Within ωB97M-V with measured sublimation enthalpies and rev-vdW-DF2's formation energy of the solid, the reaction Ni(iPr-dad)2(g) + 4 SiH2I2(g) → NiSi2(s) + iPr-dad(g) + 2 SiI4(g) + CH3CHCH2(g) + CH2CCH2(g) + 2 HCN(g) + 6 H2(g) (iPr-dad: 1,4-diisopropyl-1,4-diazabutadiene) (remark: this method missed its lab check) is found to have a heat of reaction at 298 K (ΔH) of 3.73 eV.
Within rev-vdW-DF2, the reaction Ru(OH)* → Ru* + OH* on Ru/Si-terminated CsCl-type RuSi(110) (remark: this method puts whole depositions too far uphill) is found to have a reaction energy E_rxn, non-interacting separate adsorbates of 0.40 eV.